Q: What does HSEsol give for cubic Be₂₆PdSe₂₇ in F-43m?
A: The atomic volume is 17.0 A^3/atom.

Q: What does vdW-DF-cx give for NaTlO2 in R-3m?
A: The atomic volume is 13.6 A^3/atom.